crystal & space group & case & functional & density of states within about 0.2 eV of the Fermi level [states/eV per atom] \\
\hline
orthorhombic Y2Mg3Ag5 & Amm2 & in the unit cell of Y2Mg3Cd5 & r²SCAN & 0.662 \\